Calculated properties

At the HSE06 level, a (10-10) slab of CaZnPb (≈12 Å thick, Zn → In substitution at the outermost Zn sites) (remark: doubtful) shows a WF of 4.47 eV.
According to r2SCAN, alpha-TiPd has an electronic DOS in a window of about ±0.4 eV centered on the Fermi energy of 1.075 states/eV per atom.
According to PBEsol, Sn on the Ti site in Ti2Ag (space group I4/mmm) (substitution level 1/18) has a ΔE_sub of -0.46 eV.
At the WC level, MoWRh4 (space group P-1) (remark: doubtful: it includes the strain energy of another functional's geometry) shows a ΔE_mix vs. Cmcm MoRh2 and Cmcm WRh2 of -0.899 meV atom⁻¹.
According to r2SCAN+D3(BJ), Mg2Zr2Zn (space group I4/mmm) has an average volume per atom of 20.1 Å^3/atom.
At the HSE06 level, Au on the Ni site in NiHfP2 (space group P4/nmm) (substitution level 1/8) shows a ΔE_sub of 2.46 eV.
At the GAM level, AgSn5(100) surface (space group Cmmm) (7.5 Å thick layer) (remark: doubtful: it includes the strain energy of another functional's geometry) shows a specific surface energy of 0.47 J/m2.
According to PBEsol, N on the O site (site 1 of 4) in YIrO4 (space group P21/c) (substitution level 1/32) has an electronic DOS in a window of about ±0.4 eV centered on the Fermi energy of 0.583 states/eV per atom.
At the PBEsol level, a neutral Y vacancy defect in LaYAuZn (space group P4mm) (32-atom simulation cell, with respect to the elemental phases) shows a defect formation enthalpy ΔH_f of 1.78 eV.
At the r2SCAN level, neutral Si on the Mg site (8-fold site) in Sr2Mg5Si3 (space group P4mm) (30-atom host supercell) shows a mean outward NN displacement Δr around the defect of -0.063 Å and a largest displacement of a host atom of 0.162 Å.
According to HISS, neutral H at an interstitial site in Y5S6 (space group C2/m) (33-atom host supercell) has an electronic DOS in a window of about ±0.4 eV centered on the Fermi energy of 0.272 states/eV per atom.
According to PBEsol+U, Rb2PuCl6 (space group P-3m1) has a magnetization M of 0.44 Bohr magnetons per atom.
According to r2SCAN, a neutral Cu vacancy in ScHfCu (space group I4mm) (27-atom cell) has an electronic DOS in a window of about ±0.4 eV centered on the Fermi energy of 1.144 states/eV per atom.
According to r2SCAN+D3(BJ)-ATM, In3NSb2(100) surface (space group I-4m2) (6.3 Å thick layer) has an ionization potential (IP) of 4.51 eV.
At the LDA level, Hf3Pd2CuZn3 (space group P-62m) (remark: doubtful: it includes the strain energy of another functional's geometry) shows a formation energy of -0.46 eV atom⁻¹.
At the r2SCAN level, a (001) slab of Ir6NiGa5 (approx. thickness: 13 Å, orientation: {110} (parent cubic basis), substitution: In for outermost Ga) shows a magnetization M of 0.15 Bohr magnetons per atom.